formula; system; functional; remark; base-10 logarithm of the desorption rate constant in s⁻¹ at 200 °C; base-10 logarithm of the desorption rate constant in s⁻¹ at 300 °C; base-10 logarithm of the desorption rate constant in s⁻¹ at 400 °C
AlBrI2 adsorbed on Al-terminated D023-ZrAl3(110); -; detailed balance with unit sticking on RPBE//rev-vdW-DF2; "the same calculation in rev-vdW-DF2 missed its lab check on binding energies; some starts fell apart, so it may be short-lived"; 1.6; 4.3; 6.2
Cu(acac)2 adsorbed on Al/Cu-terminated η2-CuAl(001) (axes b < c < a); acac: acetylacetonate; detailed balance with unit sticking on optB88-vdW//rev-vdW-DF2; the same calculation in rev-vdW-DF2 missed its lab check on binding energies; -31.4; -22.7; -16.7